SrCr2Te4 (Imma) by r²SCAN+rVV10 => shear modulus μ 26 GPa, modulus of elasticity 65 GPa
F₅FeMn (111) (Cmcm, #63) by r²SCAN+U => surface energy γ 0.46 J/m²